We ran HSE06 on AgPu(SO4)2 (space group C2/m) and found that its theoretical band-gap energy is 3.7 eV.
We ran HSE06 on Cs₂Li₂GeO₄ (space group P-1, No. 2) and found that its theoretical band-gap energy is 5.3 eV.
We ran r2SCAN on TiPd₂Cu intermetallic (space group P4/mmm, No. 123) and found that its theoretical band-gap energy is 0.0 eV.
We ran r2SCAN on MnNi₆Pt₅ intermetallic (space group Cmmm, No. 65) and found that its theoretical band-gap energy is 0.0 eV.